With DFT-HSE06, we obtain for Fe2Ni3Pt4 [C2/m, No. 12] a computed band gap of 0.00 eV. With HSEsol, we obtain for ordered Ba0.5Ca0.5F(11-20) [R-3m, No. 166] (10.9 Å thick layer) a computed band gap of 0.00 eV. With HSE03, we obtain for Pd4RuSc5(1 1 0) [P4/mmm, No. 123] (6.9 Å thick layer) a computed band gap of 0.00 eV. Calculations on BaPb4S3Te2 [Imm2, No. 44] with DFT-HSE06 yield a computed band gap of 1.18 eV. Calculations on Al2As7Ga5InSb [Pm, No. 6] with DFT-PBEsol yield a computed band gap of 0.00 eV. With DFT-PBEsol, we obtain for AlSc2Zn3(10-10) [P6_3/mmc, No. 194] (9.1 Å thick layer) a computed band gap of 0.00 eV. With DFT (LDA), we obtain for a 2D form of BiGaSb2Se6 [Cm, No. 8] (3-layer stack) a computed band gap of 0.38 eV. Calculations on the (10-10) surface of Y3FeAl3Sn2 [P-62m] (6.2 Å film) with DFT-HSE06 yield a computed band gap of 0.00 eV.